Calculated properties

formula & system & theory & remark & energy barrier from the initial state to the transition state [eV] & reverse energy barrier [eV] & reaction energy, ΔE [eV] \\
\hline
V_O near the SiO$_2$/Si$_{0.5}$Ge$_{0.5}$(001) interface, Si$_{0.5}$Ge$_{0.5}$ strained to Si & 5.7 Å into the amorphous SiO2 from interface 1, total charge 0, reaction: Si-Si + a free H atom → Si• + H-Si, or a bridge of H & LC-ωPBE & one path at one site in one model; not checked against measurements & 0.05 & 2.33 & -2.28 \\